Calculated properties

intermetallic CoGa$_{4}$Al (I4/mcm), Pb on the Al site, substituted fraction x = 1/4
functional: PBEsol
electronic density of states near the Fermi level (within about 0.4 eV): 0.366 states/eV per atom

hexagonal WO$_{3}$ (P6/mmm), Si on the O site (site 1 of 2), doped with 11.1% silicon
functional: optB86b-vdW
remark: doubtful: the moment doesn't fit the electron count, so bands are partly filled on this k-mesh
total spin moment per cell: 0.640 Bohr magnetons
highest spin moment of any atom: 0.327 Bohr magnetons

beryllium lanthanum aluminum sulfide (BeLa$_{3}$AlS$_{7}$) (P6$_{3}$), Ge on the Al site, substituted fraction x = 1/4
functional: PBEsol
energy of substitution: 2.64 eV

ordered Ga$_{0.2}$Al$_{0.8}$P$_{0.4}$Sb$_{0.4}$As$_{0.2}$ (C2)
functional: HSE06
calculated density: 3.831 g cm⁻³
average distance from each atom to its closest neighbor: 2.465 angstrom
a-axis length: 5.779 angstrom
b: 28.97 angstrom
unit cell dimension c: 5.780 angstrom
conventional unit-cell parameter β: 90.02 degrees

ScCu4P2 (R-3m)
functional: r2SCAN
formation energy from the elements: -0.50 eV per atom

As1 Be1 Ge1 P1 (Cc), neutral Be antisite on the Ge site, supercell size: 40 atoms, reference: pure elements
functional: HSE06
remark: doubtful: it includes the strain energy of another functional's geometry
formation energy E$_{f}$: 1.66 eV

In3Ga2AlAs6 (P2), Mg substituting for In (site 2 of 2), 1 in 6
functional: HSE06
calculated largest gap near E$_{F}$: 0.989 eV
calculated electronic gap between occupied and empty levels: 0.000 eV

ordered Mg$_{0.625}$Zn$_{0.375}$O (P2/m), Sb on the Mg site (site 2 of 3), substituted fraction x = 1/10
functional: LDA
remark: doubtful: a missing or small moment may come from starting with too little spin, or none
calculated largest gap near E$_{F}$: 1.536 eV
calculated electronic gap between occupied and empty levels: 0.000 eV

In2Ga2BAs5 (R3m), (11-20) surface, 4.0 Å film
functional: r2SCAN+D3(BJ)
ionisation energy: 5.50 eV

TiNb2Ru3 (P-3m1), (11-20) surface, 8.8 Å film
functional: HSE12
calculated bandgap energy: 0.00 eV

titanium nickel germanide (Ti$_{4}$Ni$_{7}$Ge$_{6}$) (Im$\bar{3}$m), Zn on the Ni site (6-fold site), substituted fraction x = 1/14
functional: HSE06
electronic density of states near the Fermi level (within about 0.4 eV): 0.604 states/eV per atom

strontium palladium germanide (Sr$_{2}$PdGe$_{2}$) (C2/m)
functional: r2SCAN+SOC
remark: doubtful: it includes the strain energy of another functional's geometry
formation energy from the elements: -0.74 eV per atom

strontium hafnium lead oxide (Sr$_{2}$HfPbO$_{6}$) (P2$_{1}$/c), N on the O site (site 2 of 3), substituted fraction x = 1/24
functional: AM05
total spin moment per cell: 1 Bohr magnetons
highest spin moment of any atom: 0.799 Bohr magnetons

4H-Ag, substitutional Sn dopant (site 1 of 2), substituted fraction x = 1/36
functional: r2SCAN+SOC
remark: doubtful
energy of substitution: -0.19 eV

(100) intermetallic V$_{9}$Ir surface (C2/m), d$_{slab}$ = 12.0 Å
functional: PET-OMAD-S (machine-learned potential)
specific surface energy: 3.25 J/m^2

V5GaGe2 (C2/c), neutral Ge-on-V antisite (6-fold site), 32-atom cell, from the pure elements
functional: rev-vdW-DF2
remark: doubtful: it includes the strain energy of another functional's geometry
formation energy E$_{f}$: 1.88 eV